Calculated properties

- SnKCs$_2$Sb$_2$ (space group Ibam): r²SCAN+rVV10 E$_f$ -0.52 eV atom⁻¹
- PtNi$_4$La$_2$Sb$_3$ (space group P$\bar{4}$m2): r2SCAN meta-GGA E$_f$ -0.72 eV atom⁻¹
- Ag$_2$CsSbSe$_4$ (space group I222): r²SCAN+rVV10 E$_f$ -0.44 eV atom⁻¹
- CaNi3As2 (space group C2/m): r2SCAN meta-GGA E$_f$ -0.59 eV atom⁻¹
- In$_4$CuPd$_2$ (space group R$\bar{3}$m): r2SCAN meta-GGA E$_f$ -0.31 eV atom⁻¹
- AtCl$_3$ (space group Cmc2$_1$): r²SCAN+rVV10 E$_f$ -0.47 eV atom⁻¹
- Ag$_3$Y$_3$La$_2$ (space group Immm): r2SCAN meta-GGA E$_f$ -0.19 eV atom⁻¹
- ZnLaGe (space group P6$_3$/mmc): r2SCAN meta-GGA E$_f$ -0.79 eV atom⁻¹
- PtYCsTe$_3$ (space group P2$_1$/m): r²SCAN+rVV10 E$_f$ -1.16 eV atom⁻¹
- Li$_2$Ni$_3$P$_4$O$_{14}$ (space group P2$_1$/c): r²SCAN+U E$_f$ -2.26 eV atom⁻¹
- Pa$_2$N$_3$F (space group C2/m): r2SCAN meta-GGA E$_f$ -2.49 eV atom⁻¹
- WV$_4$S$_8$ (space group P6$_3$/mmc): r2SCAN meta-GGA E$_f$ -1.00 eV atom⁻¹
- HgK$_3$I$_3$ (space group R$\bar{3}$): r²SCAN+rVV10 E$_f$ -1.34 eV atom⁻¹
- AgNi$_8$Ca$_3$ (space group R3m): r2SCAN meta-GGA E$_f$ -0.08 eV atom⁻¹
- RuNiLaSrO$_6$ (space group Pc): r²SCAN+U E$_f$ -2.40 eV atom⁻¹
- IrLa$_2$Ba (space group R$\bar{3}$m): r2SCAN meta-GGA E$_f$ -0.48 eV atom⁻¹